First-principles data

crystal & system & theory & remark & transition level ε(6+/8+) measured from the VBM [eV] \\
\hline
monoclinic HfO$_2$ & vacancy-S pair (V$_\text{O}$–S$_\text{O}$) & r2SCAN & S_O–v_O(+8) is lower with its parts further apart; S_O–v_O(+8) has rearranged away from the named sites; S_O–v_O(+8) may not be converged; S_O–v_O(+6) is lower with its parts further apart; S_O–v_O(+6) has rearranged away from the named sites; S_O–v_O(+6) may not be converged; the host may rearrange around S_O–v_O(+6); the host may rearrange around S_O–v_O(+8); a level of S_O–v_O may be missing & -0.16 \\